Calculations on an O vacancy plus H close to the interface between Al2O3 and the (110) face of In0.5Ga0.5As (0.3 Å deep in amorphous Al2O3, taking interface 1, its contact with the top (110) face of In0.5Ga0.5As, as the origin) with r²SCAN (remark: one site in one model; includes a wider rearrangement of the stack; the passivant doesn't stay bonded at the defect; its depth differs with its charge; not checked against measurements) yield a ΔE_rxn for passivation at E_F = (E_C + E_V)/2 of In0.5Ga0.5As (molecular H2 reservoir, negative = exothermic) of -0.27 eV. Calculations on V_O + H near the interface of o-Hf0.5Zr0.5O2(100) on amorphous SiO2 (d = 1.8 Å from interface 1, in the o-Hf0.5Zr0.5O2 region) with HSE (remark: one site in one model; the defect moves or rebonds away from this site; the passivant doesn't stay bonded at the defect; a nearby site is lower; a lower state of another sort isn't counted; includes a wider rearrangement of the stack; its depth differs with its charge; not checked against measurements) yield a reaction energy of passivation, atoms exchanged with H2 molecules (negative if exothermic), E_F at gap center of orthorhombic Hf0.5Zr0.5O2 of 0.39 eV.